Calculated properties

N adatom on Ru(0001) precovered with 4.9 C2H5 per nm², surface cell area 1.02 nm²
functional: rev-vdW-DF2
remark: the layer has a lower arrangement that the search missed; the search may have missed a lower arrangement of the layer
shortest bond from adsorbate N to surface Ru: 1.88 Å